chlorinated m-HfO2(-111) with 9.2 Cl/nm², top Hf atom (originally bonded to 4 O and 3 Cl) carrying 1 THF, 1.31 nm² cell
functional: r²SCAN+rVV10
remark: includes the strain of a crowded layer
Hf Bader charge: 2.52 e
total ligand charge by Bader partitioning: 0.10 e
outward relaxation of the Hf atom: 3.65 Å
minimum Hf-surface bond length: 2.43 Å
remaining back-bond count of the Hf atom to the surface: 3

HfF4(100) with one added HfF4 unit, added Hf atom (originally bonded to 6 F) carrying 3 CH3 (the surface has 3 F fewer), 1.52 nm² cell
functional: r²SCAN+rVV10
Hf Bader charge: 2.39 e
total ligand charge by Bader partitioning: -1.53 e
outward relaxation of the Hf atom: 0.92 Å
minimum Hf-surface bond length: 2.18 Å
remaining back-bond count of the Hf atom to the surface: 2